DFT results

| Formula | Symmetry | Case | Theory | Remark | Result | measured |
|---|---|---|---|---|---|---|
| Sb2SeTe2 | R3m | neutral Sb-on-Te antisite (3-fold site), 35-atom cell, from the pure elements | PBE+D3(BJ) | doubtful | formation energy 0.5 eV | - |
| Pb4SnS5 | R-3m | (11-20) face, slab thickness = 8.4 Å | PBE | - | electron affinity 3.3 eV | - |
| cuprite-type Ag2O | - | (111) face, slab thickness = 13.6 Å | HSE06+D3(BJ) | - | theoretical band gap 1.4 eV | bulk Ag2O (Pn-3m): band gap = 1.2 eV |
| ordered Mg0.5Zn0.5O | P3m1 | - | LDA | doubtful: it includes the strain energy of another functional's geometry | formation energy -2.2 eV per atom | - |
| ordered Ga0.5Al0.5N | Pmc2_1 | Zn-on-Al substitution, 1 out of 8 | SevenNet-0 (machine-learned potential) | - | substitution energy 3.6 eV | - |
| Y2S3 | Pbcn | - | PBEsol | - | formation energy -2.1 eV per atom | Y2S3 (P21/m): formation enthalpy = -1180 kJ/mol (298 K) |
| L12 Ni3Fe | Pm-3m | (111) face, slab thickness = 8.1 Å | EAM (force field) | - | surface energy 1.7 J/m² | - |
| Co2ZrSi2 | I4/mmm | (100) face, slab thickness = 7.4 Å | r²SCAN | - | density of states within about 0.2 eV of the Fermi level 0.900 states/eV per atom | - |
| CdZnS2 | P3m1 | (11-20) surface, 7.9 Å film | PBE+D3(BJ) | - | electron affinity 3.9 eV | - |
| ordered GaTe0.5Se0.5 | R3m | two-dimensional crystal, layer count 1 | LDA | doubtful | ionization potential 5.2 eV | - |
| CdGaAlTe4 | C2 | - | PBEsol | - | hole mass (harmonic mean over directions) 0.248 m_e | - |
| NbWS2Se2 | P-6m2 | Br-on-Se substitution, x_Br = 25% | PBE+D3(BJ) | - | lattice constant a 3.265 Å; lattice constant c 12.49 Å; mean distance from the doped site to its 3 nearest neighbours 2.631 Å; change in volume per atom 0.372 % | - |
| SnGeSiN4 | Pm | neutral antisite Si on the Ge sublattice (site 2 of 2), simulation box of 28 atoms | revPBE+D3(BJ) | - | theoretical widest gap near the Fermi level 1.957 eV; theoretical gap between filled and empty levels 1.957 eV | - |
| Al | Fm-3m | (110) surface, 5.7 Å film | PBE | doubtful: it includes the strain energy of another functional's geometry | surface energy 0.9 J/m² | Al (fcc, Fm-3m): mean surface energy = 1.169 J/m² (polycrystal, ultrasonic measurement) |
| Al3Se2S | - | two-dimensional crystal | PET-OMAD-S (machine-learned potential) | - | formation energy -0.7 eV per atom | - |
| ScSb3SeTe5 | - | two-dimensional crystal | PBE | doubtful | ionization potential 4.8 eV | - |